Calculated properties

r2SCAN+rVV10 run on clean Mo(110) surface, O atom (bonded to W, and to 3 Mo of the surface) of intact adsorbed WOCl4, coverage 0.89 per nm² (remark: partly dissociated, with a bond stretched by over 18%; at best metastable, as a reacted form is lower) finished: r(O-W) = 2.10 angstrom, closest O–Mo contact distance to the surface = 2.13 angstrom, maximum bond length r_max(O–Mo_surf) = 2.14 angstrom, perpendicular height above the outermost heavy atom of the adsorbate-free substrate = 1.4 angstrom